- Co₂LaGe₂ (P4/nmm, No. 129): r2SCAN Drude plasma energy ħΩ_p 2.76 eV, r.m.s. Fermi speed 2.61 ×10⁵ m/s, bulk resistivity × electron mean free path 18.5 ×10⁻¹⁶ Ω m², minimum unscreened plasma frequency 1.89 eV, highest plasma frequency ωp in any direction 3.10 eV, ρλ product along the best axis 15.2 ×10⁻¹⁶ Ω m²
- Pt₃Ge₄ (C2/m, No. 12): r2SCAN partial DOS of Pt 5d states at EF per eV and Pt atom 0.18, partial DOS of Ge 4s states at EF per eV and Ge atom 0.041, partial DOS of Ge 4p states at EF per eV and Ge atom 0.30